Calculated properties

With r2SCAN+rVV10, we obtain for a free-standing Hf0.5Zr0.5O2 slab (parent phase: polar orthorhombic Pca21, orientation: (010), cation layers: 6) (each surface takes up 2 O as peroxide per 27 Å² cell, polar direction c, Hf and Zr ordered in alternate layers) (remark: not checked against measurements; rough) an energy of a triplet state above the singlet of 2.9 eV.